Calculated properties

[DFT (r2SCAN)] amorphous In-Ga-Zn-O (In:Ga:Zn = 3:2:1), O atom (bonded to 2 Ga and 1 Zn; 3.59 Å from the defect) at interstitial H (charge -1; as a hydroxyl; nearest metals In at 2.5 Å, In at 2.6 Å, Ga at 2.6 Å, In at 2.6 Å and In at 2.8 Å) (remark: not checked against measurements; a learned potential made the glass; it may ionize in a larger cell; metals trap two of the electrons, and in HSE06 such forms are almost never as stable as charge +1; without the cell's charged background, about 0.2 eV higher per unit of positive charge; with the core hole its sign may differ): initial-state O 1s binding-energy shift (relative to its element's mean in the defect-free film) = 0.27 eV, initial-state O 1s binding-energy shift (relative to the same atom without the defect) = -0.03 eV
[a mean-field microkinetic model on r2SCAN+rVV10//rev-vdW-DF2 (worse than guessing on published processes)] thermal ALD of CuAl2 on Al-terminated θ-CuAl2(001) from Cu(dmap)2, then Al(CH3)3, doses: 10 Pa for 2 s then 100 Pa for 10 s, with 5 s purges, dmap: 1-dimethylamino-2-propoxide (remark: this model missed its lab check; the precursor already loosens a ligand as it lands; the model has no sink for the precursor's carbon, so any that stays limits growth; saturation is unsure, as dense layers rebuild the surface; the cycles deposit an excess of the co-reactant's metal, with solid Al2O3 favoured; the co-reactant alone keeps depositing its own metal): net Al growth per cycle (400 °C) = 67 atoms/nm², net Cu growth per cycle (400 °C) = 0.00 atoms/nm²
[DD-PBE0 on HSE06 geometries] beta-carborundum, substitutional Ag on the Si site, 3C polytype, charge 0, spin 3/2, about Td symmetry, nucleus: Si with 4 C at 1.89 Å, 5.34 Å from the atom with the most spin, mean of 12 alike (remark: the isotropic part lacks core polarization): isotropic ²⁹Si hyperfine coupling a = 0.47 MHz, axial ²⁹Si hyperfine coupling b (A∥ = a + 2b) = -0.05 MHz
[G0W0@ωB97X-D3(BJ)//ωB97X-D3(BJ)] gaseous MnMe(CO)3, name: tricarbonyl(methyl)manganese (remark: not checked against measurements; a ground state's spin is unsure): binding energy of occupied level 13 (counted from the highest, with levels of like energy grouped) = 34.7 eV
[DFT (r2SCAN)] Pb (elemental lead) (space group No. 225), mode I cleavage on (100), bulk interplanar distance at the cut d = 2.50 Å: traction (at a rigid opening of 0.15 Å) = 1.98 GPa, traction (at a rigid opening of 0.3 Å) = 3.22 GPa, traction (at a rigid opening of 0.45 Å) = 3.98 GPa, traction (at a rigid opening of 0.6 Å) = 4.33 GPa, traction (at a rigid opening of 0.72 Å) = 4.41 GPa, traction (at a rigid opening of 0.8 Å) = 4.37 GPa
[r2SCAN+rVV10] amorphous SiO2 with 4.1 OH per nm², reaction O-H* + O-WCl5* → (O)2WCl4* + HCl (later ligand exchange; following O-H* + WCl6 → O-WCl5* + HCl; the grafted W is bonded to one O of the surface), 1.45 nm² cell (remark: not checked against measurements; may be largely strain; one patch of a glass that a learned potential made): reaction energy (to the separated products) = 0.80 eV, reaction energy (to the adsorbed products, before desorption) = 0.51 eV, desorption energy of the gaseous product = 0.29 eV
[rev-vdW-DF2] Ru(0001) covered by a quarter monolayer of hcp-hollow O in a (2×2) structure, band of the C-H stretch of CH bonded to two C and Pt (the higher in wavenumber of 2 such; 3 modes per cell) at the reacting site after the step Pt(MeCp)Me3 → Pt(MeCp)Me2* + Me*, A_cell = 1.0 nm² (remark: not checked against measurements; the product may have lower forms): infrared intensity (per cell, field normal to the surface) = 2.0 km/mol
[r2SCAN on HSE06 geometries] monoclinic hafnium(IV) oxide, defect pair of substitutional Y on the Hf site and an interstitial Cu atom, charge -1, spin 1/2, about C1 symmetry, nucleus: Hf with 7 O at 2.02 to 2.32 Å and 1 Cu at 2.57 Å, 2.57 Å from the atom with the most spin (remark: hardly checked against measurements for such a metal; this charge is never the stable one; the orbital term is left out, and may be large; the isotropic part lacks core polarization): isotropic ¹⁷⁷Hf hyperfine coupling a = 27.8 MHz, axial ¹⁷⁷Hf hyperfine coupling b (A∥ = a + 2b) = 6.96 MHz
[RPBE//rev-vdW-DF2] reaction Ni(dmap)2* → Ni(dmap)* + dmap* on Ni/Si-terminated NiSi(111) precovered with 7.8 Ni per nm², 1.54 nm² cell, dmap: 1-dimethylamino-2-propoxide (remark: the barrier may be too high, as the path starts above the reactants' lowest state; the clean surface was searched harder than the layer; DFT didn't follow the whole path; it binds differently on the clean surface): energy of the transition state less that on the clean surface, both relative to the gas = 1.93 eV
[ωB97X-D3(BJ)] gaseous RhH(GeH3)Cl(CO)2: dipole moment = 4.01 D
[optB88-vdW//rev-vdW-DF2] Rh(chd) adsorbed on Rh(100), chd: 1,3-cyclohexadiene (remark: the same calculation in rev-vdW-DF2 missed its lab check): formation energy (against Rh(s), CH4(g) and H2(g)) = 4.79 eV
[DD-PBE0 on HSE06 geometries] hexagonal lanthanum sesquioxide, defect pair of substitutional Ge on the La site and a vacant La site, charge -1, spin 1/2, about C1 symmetry, nucleus: La with 7 O at 2.34 to 2.71 Å, 2.71 Å from the atom with the most spin (remark: this charge is never the stable one; the isotropic part lacks core polarization): isotropic ¹³⁹La hyperfine coupling a = -16.4 MHz, axial ¹³⁹La hyperfine coupling b (A∥ = a + 2b) = 0.65 MHz
[r2SCAN+rVV10//rev-vdW-DF2] reaction Ti(CH3CH(CH3)O)4* → Ti(CH3CH(CH2)O)(CH3CH(CH3)O)3* + H* on Si/Ti-terminated Ti5Si3(0001) (remark: the same calculation in rev-vdW-DF2 missed its lab check; run without spin, with rev-vdW-DF2's change with spin added; the program warned about an electronic state): activation barrier from the adsorbed reactant = 0.89 eV, energy of the transition state relative to the gas-phase reactant = -3.19 eV
[DFT (r2SCAN)] selenium-doped SiGe (F-43m) with a dopant concentration of 7.3×10²⁰ atoms/cm³ (3.12% of the silicon replaced), neutral dopants periodically arranged in the ordered alloy, cell fixed to the undoped r2SCAN one, site point group -43m, spin-orbit interaction omitted (remark: not checked against measurements; its carriers are neither clearly free nor bound; the conduction band edge is ill-defined): shift on doping of the lowest level into which the conduction band edge splits = -0.267 eV, spectral weight of the lowest level into which the conduction band edge splits = 42 %, shift on doping of the second-lowest level into which the conduction band edge splits = 0.009 eV, spectral weight of the second-lowest level into which the conduction band edge splits = 29 %, shift on doping of the third-lowest level into which the conduction band edge splits = 0.205 eV, spectral weight of the third-lowest level into which the conduction band edge splits = 27 %
[optB88-vdW on rev-vdW-DF2 geometries] bare (111)-oriented silver surface, ordered monolayer of the carboxylic acid C12H22O2 (R-COOH → RCOO* + ½ H2, R = undec-10-enyl), grafting density 3.97 molecules/nm², 2 per simulation cell (remark: this kind of calculation missed its lab check; such changes were mostly too negative; noisy by about 0.05 eV): change in work function on coating = 0.19 eV
[hybrid DFT (HSE06)] alpha-Al2O3 (space group R-3c), C on Al's site next to Cl on O's site, in its lowest form at each charge (remark: not checked against measurements): transition level above valence band (+1/0) = 4.71 eV, pressure coefficient of the transition level's height above the valence band (+1/0) = 8 meV/GPa, pressure coefficient of the transition level's depth below the conduction band (+1/0) = 43 meV/GPa
[DFT (r2SCAN)] F diffusion along the Si-terminated 3C-SiC(111)/Rh(111) coincidence interface, coincidence-site match of 4:3 surface cells, θ = 30°, SiC strain 0.7%, 0.7% (remark: this method missed its lab check; an idealized interface): migration barrier of the pair of substitutional F and a vacancy on Rh sites (along [-101]) = 2.28 eV, migration barrier of the pair of substitutional F and a vacancy on Rh sites (along [1-21]) = 2.28 eV, migration barrier of the interstitial F (along [-101]) = 1.05 eV, migration barrier of the interstitial F (along [1-21]) = 1.05 eV
[DFT (PBEsol)] cubic calcium difluoride, vacancy-mediated Sn diffusion on the Ca sublattice, path: the lowest for long-range travel, charge 0 (remark: a rival form or path lies close; not checked against measurements): lowest principal value of the saddle's elastic dipole less the ground state's orientation average (positive if it expands the crystal) = 1.3 eV, middle principal value of the saddle's elastic dipole less the ground state's orientation average (positive if it expands the crystal) = 9.9 eV, highest principal value of the saddle's elastic dipole less the ground state's orientation average (positive if it expands the crystal) = 16.3 eV
[dielectric-dependent r2SCAN hybrid on r2SCAN geometries] GaAs (gallium monoarsenide) (space group No. 216), beryllium interstitial at the As-core 90-degree Shockley partial, Burgers vector 1/6⟨112⟩, line along ⟨110⟩, glide plane (111), core structure: glide set, with the double-period reconstruction, one defect per 16.0 Å of line (remark: the same calculation in r2SCAN missed its lab check in Si; includes the potential of a charged line, which depends on the cell): binding energy to the dislocation (positive if they attract, Fermi level at mid-gap, charge -2 at the core and +2 in the bulk) = 2.12 eV
[hybrid DFT (HSE06)] near-interface V_Si decorated with H at the HfSiO4–Si(001) interface, 3.1 Å beneath the top (001) surface of Si in contact with HfSiO4, interface 1 (remark: one site in one model; one charge is only metastable; the defect moves or rebonds away from this site; its rebonding leaves an atom further out short of a bond; its depth differs with its charge; this method missed its lab check): transition level above valence band of Si (+3/+2) = -0.25 eV, transition level above valence band of Si (+3/+1) = -0.30 eV, transition level above valence band of Si (+2/+1) = -0.34 eV
[r2SCAN on HSE06 geometries] rock-salt magnesium monoxide, defect pair of substitutional N on the O site and substitutional Ti on the Mg site, charge 0, spin 1/2, about C4v symmetry, nucleus: O with 5 Mg at 2.09 to 2.14 Å and 1 Ti at 2.13 Å, 2.13 Å from the atom with the most spin, mean of 4 alike: quadrupole coupling eQVzz/h of ¹⁷O = -0.60 MHz, net spin on the atom (in its Voronoi cell) = 0.031 electrons
[r2SCAN+rVV10] amorphous ZrSiO4, one Kr atom, at one cell's lowest site, centred 1.82 Å from the nearest atom of the undisturbed glass, closest contact Kr to O 2.80 Å, at rest (remark: a learned potential made the glass; bonds of the glass change): Bader charge of Kr = 0.01 e, largest displacement of an atom of the glass = 1.69 Å, strain energy of the glass = 0.48 eV, strain energy that stays once the gas is removed = 0.24 eV
[optB88-vdW//rev-vdW-DF2] reaction ZrCp2Cl2* + H* → ZrCpCl2* + CpH* on Si-terminated ZrSi2(021) (axes c < a < b) (remark: the same calculation in rev-vdW-DF2 missed its lab check; the barrier may be far too high, as the path may not begin at the reactant's lowest pose; DFT didn't follow the whole path): activation barrier from the separately adsorbed reactants = 1.54 eV
[LAK on r2SCAN geometries] non-crystalline Ga-Zn oxide of metal composition Ga:Zn = 1:1, O atom (bonded to 2 Ga and 1 Zn; 4.00 Å from the defect) at interstitial H (charge -1; as H on metal; nearest metals Zn at 1.6 Å, Zn at 1.7 Å, Ga at 3.2 Å, Ga at 3.2 Å and Ga at 3.5 Å) (remark: such values missed their lab check; a learned potential made the glass; usually not the lowest form at this charge; includes a lasting rearrangement of the glass): quadrupole coupling C_Q of ¹⁷O = 3.67 MHz